Calculated properties

With rev-vdW-DF2, we obtain for the Ru(0001) surface reaction step Zn(C₂H₅)₂F(s) + RuF₄(s) → Ru(C₂H₅)F₄(s) + Zn(C₂H₅)F(s), with (s) denoting an adsorbed surface species (remark: this method missed its lab check; only an estimate, as no saddle converged) an activation barrier from reactants adsorbed at infinite separation of 0.54 eV.
Calculations on the reaction Mo(EtCp)* + O* → Mo* + cyclo[C(CH2CH3)(O)CHCHCHCH]* on Mo(110) with rev-vdW-DF2 (remark: this method missed its lab check; a lower path, on which other bonds change too, may exist) yield an activation barrier from reactants adsorbed at infinite separation of 2.69 eV.
With RPBE//rev-vdW-DF2, we obtain for the reaction Ir(acac)3* + H* → Ir(acac)2* + Hacac* on Ir(111) (Hacac: acetylacetone (enol), acac: acetylacetonate) (remark: the barrier may be far too high, as the path may not begin at the reactant's lowest pose; only an estimate, as no saddle converged) an activation barrier from reactants adsorbed at infinite separation of 2.11 eV.
Calculations on the reaction of adsorbed cyclo[C(CH₂CH₃)(O)CHCHCHCH] with adsorbed O to adsorbed cyclo[C(CH₂CH₃)(O)CHCCHCH] and OH on Rh(211) with rev-vdW-DF2 (remark: this method missed its lab check; a lower minimum lies just before the saddle) yield an activation barrier from reactants adsorbed at infinite separation of 0.89 eV.